r2SCAN+rVV10 predicts that tricarbonyl(2,3-dimethylbutadiene)ruthenium adsorbed on bare amorphous HfO2 (1.19 nm² cell) (remark: one patch of a glass that a learned potential made) has a d(O_ads–Hf_surf), shortest of 2.32 Å and a net QTAIM (Bader) charge of the adsorbed species of 0.01 e.